Calculated properties

| compound | symmetry | case | theory | result | observed |
|---|---|---|---|---|---|
| Ge3As4 | P63/m | - | r²SCAN | lattice constant a 10.38 Å; lattice constant c 4.045 Å; density 4.558 g/cm³; mean distance to the nearest neighbour 2.468 Å; shortest distance from Ge to another atom 2.459 Å | - |
| Cd₃Cu₃P₄ | P4̄2m | at 4 GPa | GGA-PBE | lattice constant a 5.770 Å; lattice constant c 5.656 Å; density 5.748 g/cm³; mean distance to the nearest neighbour 2.426 Å; shortest distance from Cu to its first shell of neighbours 2.325 Å; longest distance from Cu to its first shell of neighbours 2.331 Å | - |
| PtNiGe2 | Pmn21 | -0.5% biaxial strain in the (001) plane | r²SCAN | lattice constant a 3.600 Å; lattice constant b 5.484 Å; lattice constant c 6.048 Å; density 11.10 g/cm³; mean distance to the nearest neighbour 2.422 Å; shortest distance from Ge to its first shell of neighbours 2.408 Å | - |
| Ba₂HfPbO₆ | P4/mmm | biaxially strained by +1.5% in the (001) plane | GGA-PBEsol | lattice constant a 4.274 Å; lattice constant c 8.337 Å; density 8.247 g/cm³; mean distance to the nearest neighbour 2.270 Å; shortest distance from Ba to its first shell of neighbours 2.970 Å; longest distance from Ba to its first shell of neighbours 3.022 Å | - |
| stannite Cu₂CdSnSe₄ | I4̄2m | - | GGA-PBEsol | lattice constant a 5.803 Å; lattice constant c 11.39 Å; density 5.837 g/cm³; mean distance to the nearest neighbour 2.446 Å; shortest distance from Sn to its first shell of neighbours 2.589 Å; longest distance from Sn to its first shell of neighbours 2.589 Å | a = 5.832 Å (tetragonal), density = 5.778 g/cm³ (stannite, 300 K, X-ray) |
| AgCoAs₂O₇ | P2₁ | - | PBE+U | lattice constant a 5.186 Å; lattice constant b 8.730 Å; lattice constant c 7.451 Å; β of the conventional cell 110.0 ° | - |
| ZrMoS4 | P2/m | at 8 GPa | rev-vdW-DF2 | lattice constant a 5.419 Å; lattice constant b 3.302 Å; lattice constant c 5.744 Å; density 5.096 g/cm³; mean distance to the nearest neighbour 2.435 Å; shortest distance from Mo to its first shell of neighbours 2.421 Å | - |
| CuGeAl2S5 | P3m1 | - | rev-vdW-DF2 | lattice constant a 3.530 Å; lattice constant c 14.66 Å; density 3.679 g/cm³; mean distance to the nearest neighbour 2.420 Å | - |
| BiSbSeTe₂ | R3m | - | PBE+D3(BJ) | lattice constant a 4.244 Å; lattice constant c 29.51 Å; density 7.197 g/cm³; mean distance to the nearest neighbour 3.018 Å | - |
| WMoSe₃Te | P3m1 | -1.5% strain applied along the [11̄00] axis | PBE+D3(BJ) | lattice constant a 3.299 Å; lattice constant c 13.01 Å; density 8.649 g/cm³; mean distance to the nearest neighbour 2.556 Å; shortest distance from W to its first shell of neighbours 2.527 Å; longest distance from W to its first shell of neighbours 2.712 Å | - |
| Ge₃N₄ | I4̄3d | - | GGA-PBEsol | lattice constant a 6.808 Å; density 5.767 g/cm³; mean distance to the nearest neighbour 1.848 Å; shortest distance from N to its first shell of neighbours 1.848 Å; longest distance from N to its first shell of neighbours 1.848 Å | Ge3N4 (phase not stated): density = 5.25 g/cm³ (300 K) |
| Nb₃AsP₂ | C2 | - | r²SCAN | lattice constant a 4.778 Å; lattice constant b 11.54 Å; lattice constant c 7.535 Å; density 6.987 g/cm³; mean distance to the nearest neighbour 2.543 Å; β of the conventional cell 108.0 ° | - |
| ZrGeO₄ | Cmmm | - | GGA-PBEsol | lattice constant a 6.537 Å; lattice constant b 6.678 Å; lattice constant c 3.060 Å; density 5.664 g/cm³; mean distance to the nearest neighbour 1.942 Å; shortest distance from O to its first shell of neighbours 1.891 Å | - |
| tetragonal GeO₂ | - | -3% strain applied along the [001] axis | GGA-PBE | lattice constant a 4.519 Å; lattice constant c 2.807 Å; density 6.061 g/cm³; mean distance to the nearest neighbour 1.865 Å; shortest distance from Ge to its first shell of neighbours 1.865 Å; longest distance from Ge to its first shell of neighbours 1.967 Å | unstrained GeO2 (C4 (rutile) type, P42/mnm): a = 4.4, c = 2.87 Å; unstrained GeO2 (tetragonal, P42/mnm): density = 6.239 g/cm³ (298 K) |
| Mo3VS5Se3 | P3m1 | - | PBE+D3(BJ) | lattice constant a 3.196 Å; lattice constant c 24.38 Å; density 5.666 g/cm³; mean distance to the nearest neighbour 2.418 Å | - |
| Cd₃ZnS₄ | Cm | +2.4% strain applied along the [100] axis | r²SCAN | lattice constant a 15.42 Å; lattice constant b 4.033 Å; lattice constant c 7.070 Å; density 4.583 g/cm³; mean distance to the nearest neighbour 2.448 Å; shortest distance from Cd to its first shell of neighbours 2.512 Å | - |
| Ni₂SiGe | Pmc2₁ | -1.5% strain applied along the [010] axis | GGA-PBE | lattice constant a 3.476 Å; lattice constant b 5.642 Å; lattice constant c 5.259 Å; density 7.023 g/cm³; mean distance to the nearest neighbour 2.315 Å; shortest distance from Ge to its first shell of neighbours 2.342 Å | - |
| Al₈P₇As | Pmm2 | -1% strain applied along the [010] axis | GGA-PBE | lattice constant a 3.915 Å; lattice constant b 7.751 Å; lattice constant c 11.11 Å; density 2.501 g/cm³; mean distance to the nearest neighbour 2.381 Å; shortest distance from P to its first shell of neighbours 2.374 Å | - |
| VSnSe₄ | P2/m | +1.2% strain applied along the [001] axis | PBE+D3(BJ) | lattice constant a 5.661 Å; lattice constant b 3.545 Å; lattice constant c 6.726 Å; density 5.978 g/cm³; mean distance to the nearest neighbour 2.541 Å; shortest distance from V to its first shell of neighbours 2.488 Å | - |
| TaNb₃As₂P₂ | Cm | biaxially strained by -2% in the (001) plane | r²SCAN | lattice constant a 11.85 Å; lattice constant b 3.309 Å; lattice constant c 6.934 Å; density 8.540 g/cm³; mean distance to the nearest neighbour 2.535 Å; shortest distance from Ta to its first shell of neighbours 2.499 Å | - |
| Ti3Se2O4 | C2 | +3% biaxial strain in the (001) plane | GGA-PBE | lattice constant a 6.093 Å; lattice constant b 11.74 Å; lattice constant c 6.553 Å; density 2.599 g/cm³; mean distance to the nearest neighbour 1.950 Å; shortest distance from Se to its first shell of neighbours 2.413 Å | - |
| SnPtSe₄ | P3̄m1 | biaxially strained by +1.5% in the (0001) plane | rVV10 | lattice constant a 3.940 Å; lattice constant c 10.87 Å; density 7.156 g/cm³; mean distance to the nearest neighbour 2.695 Å; shortest distance from Sn to its first shell of neighbours 2.791 Å; longest distance from Sn to its first shell of neighbours 2.791 Å | - |
| PtNiSi₂ | Pmc2₁ | - | GGA-PBEsol | lattice constant a 3.451 Å; lattice constant b 5.777 Å; lattice constant c 5.348 Å; density 9.655 g/cm³; mean distance to the nearest neighbour 2.318 Å; shortest distance from Ni to its first shell of neighbours 2.295 Å | - |
| Cu₂Ag₅In₃ | Pm | at 1.5 GPa | GGA-PBE | lattice constant a 6.633 Å; lattice constant b 3.087 Å; lattice constant c 9.359 Å; density 8.939 g/cm³; mean distance to the nearest neighbour 2.750 Å; shortest distance from Cu to its first shell of neighbours 2.669 Å | - |